Computed values

Ti$_2$CN (#123), (110) surface plane, thickness t = 6.4 Å
functional: DFT (PBE)
remark: doubtful: it includes the strain energy of another functional's geometry
surface energy σ: 1.35 J/m²

C14 Mg2Y (P63/mmc), (10-10) surface, 5.2 Å film
functional: DFT (PBE)
remark: doubtful: it includes the strain energy of another functional's geometry
surface energy σ: 0.89 J/m²

TiCoSi (P-62m), (10-10) surface, 5.2 Å film
functional: DFT (PBE)
surface energy σ: 2.84 J/m²

VScSi$_2$ (#31), (100) surface plane, thickness t = 3.6 Å
functional: PET-OMAD-S (machine-learned potential)
surface energy σ: 1.86 J/m²